DFT results

Compound, Method, Remark, Activation energy for adatom exchange with a surface atom [eV]
Mo monomer on Cu(111) with a quarter of the first-layer atoms replaced by Mn, DFT-PBEsol, not checked against measurements; functionals disagree on its spin; the added element's arrangement is assumed, 1.400
single Mo adatom on one layer of pseudomorphic Ru on Ta(110), RPBE, "not checked against measurements; the adatom is metastable, as it's lower once it enters or rearranges the surface; it may sink or react before it hops; the clean slab's structure differs between functionals; the added element's arrangement is assumed", 0.567